Computed values

Compound  Case  Functional  Shortest adsorbate–surface Zn–Cu distance [Å]
DEZ adsorbed on the clean Cu(100) surface  not dissociated, surface concentration 0.99E14 cm-2  rev-vdW-DF2  2.50